First-principles data

Task: estimate the SevenNet-l3i5 (machine-learned potential) result for MoHfCN in P4/mmm.
Answer: modulus of rigidity (Hill average) 106.9 GPa, aggregate Young's modulus Y (VRH) 284.6 GPa, C11 414.0 GPa, C12 270.2 GPa, C13 141.9 GPa and C33 582.6 GPa

Q: What does SevenNet-l3i5 (machine-learned potential) give for SrBaNI in R3m, No. 160?
A: The modulus of rigidity (Hill average) is 16.91 GPa, the aggregate Young's modulus Y (VRH) is 43.87 GPa, the C11 is 58.94 GPa, the C12 is 28.28 GPa, the C13 is 19.76 GPa and the C33 is 71.45 GPa.

Task: estimate the MACE-MPA-0 (machine-learned potential) result for CuNiCo in C2, No. 5.
Answer: modulus of rigidity (Hill average) 82.13 GPa, aggregate Young's modulus Y (VRH) 213.4 GPa, Poisson's ratio (Hill) 0.299, isotropic aggregate VP 5.671 km/s, polycrystalline transverse sound velocity 3.037 km/s and θD from elastic constants 450.5 K

Q: What does GGA-PBE give for MnNaF3 in Pm-3m, No. 221 (remark: not the ground state)?
A: The modulus of rigidity (Hill average) is 21.48 GPa, the aggregate Young's modulus Y (VRH) is 57.92 GPa, the C11 is 112.6 GPa, the C12 is 39.15 GPa, the C44 is 14.77 GPa and the largest on-site spin moment is 4.170 μ_B.